Calculated properties

Formula, Case, Method, Remark, "Effective CN in cation plane 7, counted from the surface toward which the polarization points", "Effective CN in cation plane 8, counted from the surface toward which the polarization points"
free-standing (101) slab of polar orthorhombic (Pca21) ZrO2 with 8 cation layers, "top and bottom surfaces each with 1 adsorbed H2O per 37 Å² cell, polar direction c", r²SCAN+rVV10, not checked against measurements; it may have no barrier to the lower form; only metastable, 6.3, 5.3
free-standing (101) slab of polar orthorhombic (Pca21) Hf0.5Zr0.5O2 with 8 cation layers, "polarized along c, alternating planes of hafnium and zirconium, ion pairs added at 1 per 37 Å², Cl⁻ on the positive face and H⁺ on the negative face", r²SCAN+rVV10, not checked against measurements, 6.5, 5.0
a free-standing (101) film of 8 cation layers cut from polar orthorhombic (Pca21) HfO2, "polar axis c, with 5 H2O taken up on each face per 36 Å² cell", r²SCAN+rVV10, not checked against measurements; it may have no barrier to the lower form; only metastable, 6.7, 6.5